crystal & system & functional & remark & emission width at 0 K (hole capture at charge +1) [eV] \\
\hline
baddeleyite-type HfO2 & F(O)-H(i) complex, 3-fold Hf-coordinated O site, mean distance 2.08 Å, total magnetic moment 0 μB for q = +2 and 1 μB for q = +1 & DD-r2SCAN & one charge is never the lowest (negative U); the pair isn't bound at some charges; the host also self-traps holes; such values missed their lab check & 0.55 \\